MoPdS₄ in P2₁/c, monoclinic by mBEEF -> formation energy -0.24 eV per atom
LuScSi2 in Amm2 by HSEsol -> density of states within about 0.2 eV of the Fermi level 0.390 states/eV per atom, mean Fermi velocity 5.906 10⁵ m/s
ReSSe in P3m1, trigonal by MGGAC -> density of states within about 0.2 eV of the Fermi level 0.874 states/eV per atom
Ba₃ZrTi₂O₉ in Amm2, orthorhombic by LAK (remark: doubtful) -> hole mass (harmonic mean over directions) 1.438 m_e
FeRh₆Pd in Pmm2, orthorhombic by MACE-MPA-0 (machine-learned potential) (remark: not the ground state; without LO-TO splitting) -> highest zone-center phonon 225 cm⁻¹
Pb₄SSe₂Te in Cccm, orthorhombic by r²SCAN -> median energy of the optical transitions 2.753 eV, energy relative to the I-4m2 order -9.112 meV/atom
SnCdSe₂ in P3m1, trigonal, on the lattice of PbCdSe2 by HSE -> computed band gap 0.98 eV
Hf₂SnV₂Se₁₀ in P3̄m1, trigonal by GGA-PBEsol -> density of states within about 0.4 eV of the Fermi level 0.411 states/eV per atom, spin polarisation near the Fermi level 68.28 %, largest spin moment on one atom 1.637 μB
chromium monosulfide in P6₃/mmc, hexagonal, +2.4% biaxial strain in the (0001) plane, other dimensions held by GGA-PBEsol -> density of states within about 0.2 eV of the Fermi level 0.748 states/eV per atom, mean Fermi velocity 2.913 10⁵ m/s, largest spin moment on one atom 2.494 μB, magnetocrystalline anisotropy (positive for an easy axis) -0.026 meV/atom, magnetocrystalline anisotropy per volume (positive for an easy axis) -0.299 MJ/m³, orbital moment of the most magnetic element -0.018 μB; vs observed: unstrained CrS (C2/c): ordered moment = 3.4 μB (for Cr, 77 K)
SrAlGeH in P3m1, trigonal, +2% biaxial strain in the (10-10) plane by r²SCAN -> volume 20.0 Å³ per atom
Ba₂ScBiN₆ in P4/mmm, tetragonal by r²SCAN -> volume 16.1 Å³ per atom
RbYIn2Br6 in R3, +1.6% biaxial strain in the (10-10) plane, other dimensions held by HSE -> computed band gap 4.19 eV
CoAg in R-3m, -0.8% biaxial strain in the (0001) plane by GGA-PBEsol (remark: doubtful) -> magnetocrystalline anisotropy (positive for an easy axis) -0.109 meV/atom
Rb2Na2Pb4SbAs3 in Cm, +1% biaxial strain in the (001) plane by HSE -> longest distance from Pb to its first shell of neighbours 2.985 Å, strain normal to the (001) plane -0.544 %
KDyO2 in R-3m by PBEsol+SOC -> magnetic moment 1.23 μB per atom
Co₂Ag₂CuIr in C2/m, monoclinic by PET-OMat-S (machine-learned potential) (remark: without LO-TO splitting) -> highest zone-center phonon 247 cm⁻¹
Pt₂Ni₃ in I4/mmm, tetragonal, on the lattice of Pt2Ag3 by HSEsol -> computed band gap 0.00 eV
LuN₂ in Fm3̄m, cubic by HSE -> formation energy 0.71 eV per atom
Co₆NiPd in Pm, monoclinic by GGA-PBEsol -> density of states within about 0.4 eV of the Fermi level 0.991 states/eV per atom, spin polarisation near the Fermi level -59.25 %, largest spin moment on one atom 1.731 μB
Co7Pd2 in P-62m by r²SCAN -> elastic constant C13 124.5 GPa, elastic constant C33 376.3 GPa, elastic constant C44 3.24 GPa, largest spin moment on one atom 2.037 μB, Poisson's ratio (Hill average) 0.446, longitudinal speed of sound in a polycrystal 4.924 km/s
Ag₂ZnSiTe₄ in I4̄2m, tetragonal by r²SCAN -> lattice constant a 6.088 Å, lattice constant c 12.92 Å, density 5.684 g/cm³, mean distance to the nearest neighbour 2.622 Å
carbon oxysulfide in R3m, rhombohedral, at 3 GPa by optB88-vdW -> computed smallest direct gap 4.187 eV
Li5HF4 in R-3m, +4.5% biaxial strain in the (0001) plane by HSE -> computed band gap 6.40 eV
PuIr₃B₂ in P6/mmm, hexagonal, +2.4% biaxial strain in the (0001) plane, other dimensions held by GGA-PBEsol -> lowest optical phonon at the zone centre (negative if imaginary) 79.98 cm⁻¹
InGaAl2N3P in Cm by GGA-PBEsol -> volume 13.9 Å³ per atom
Ti₂Co in I4/mcm, tetragonal by HSE -> computed band gap 0.00 eV; vs observed: Ti2Co (Fd-3m): band gap = 0 eV (a metal, no gap)
Sr₂BiSbO₆ in C2/m, monoclinic by LAK -> hole mass (harmonic mean over directions) 1.065 m_e
In₃Sb₂As in I4/mmm, tetragonal by HSE (remark: doubtful: it includes the strain energy of another functional's geometry) -> formation energy -0.01 eV per atom
Ru₅InAl₄ in P4/mmm, tetragonal by GGA-PBEsol -> density of states within about 0.2 eV of the Fermi level 0.859 states/eV per atom, shear modulus (Hill average) 104.9 GPa, Young's modulus (Hill average) 270.1 GPa, elastic constant C11 316.7 GPa, elastic constant C12 154.2 GPa, elastic constant C13 162.5 GPa
RaSnF₆ in R3̄, rhombohedral by GGA-PBEsol -> shear modulus (Hill average) 22.70 GPa, Young's modulus (Hill average) 56.11 GPa, elastic constant C11 69.45 GPa, elastic constant C12 15.73 GPa, elastic constant C13 12.70 GPa
FrRb₂TaTe₄ in P4̄2m, tetragonal, P222 order with 67% unlike pairs by HSE -> computed band gap 2.13 eV
Ba₂AuO₂I in R3̄m, rhombohedral by r²SCAN -> formation energy -2.17 eV per atom